DFT results

| formula | space group | case | theory | remark | result |
|---|---|---|---|---|---|
| orthorhombic ZnSiN2 | Pna21, no. 33 | antimony atom occupying a zinc lattice site (Sb_Zn), 1 in 8 | PBE0-1/3 | - | calculated widest gap near the Fermi level 2.596 eV; calculated gap between filled and empty levels 2.596 eV; net spin moment of the cell 1 μB; largest spin moment on one atom 0.191 μB |
| Sc3PtGa5 | P-62m | (10-10) surface, 22.9 Å film | HSE06 | - | work function 3.83 eV |
| HfZrMoZn | F-43m | (110) surface, 7.0 Å film | v2-sregTM | - | work function 4.38 eV |
| galena (PbS) | Fm-3m | Rh substituting for Pb, 1 in 16 | PBEsol | doubtful | substitution energy 2.32 eV |